First-principles data

Ag2InMnO4 (C2/m, #12) was studied in DFT-PBEsol, where its average distance from the Mn site to its 6 nearest neighbors equals 2.040 Å.
CaMnO8S2 (C2/m, #12) was studied in DFT-HSE06, where its average distance from the Mn site to its 6 nearest neighbors equals 2.198 Å.